Q: What does r²SCAN on HSE06 geometries give for a B dopant on a Ga site adjacent to a Mn dopant on a Ga site (B_Ga–Mn_Ga) in wurtzite gallium(III) nitride (charge 0, spin 2, about C1 symmetry, nucleus: Ga with 4 N at 1.95 to 1.96 Å, 3.18 Å from the atom with the most spin) (remark: the isotropic part lacks core polarization; in a test radical the isotropic part was over 25% off the all-electron value)?
A: The A_iso(⁶⁹Ga) is 15.5 MHz and the b(⁶⁹Ga) (axial hf term, A∥ = a + 2b) is 0.71 MHz.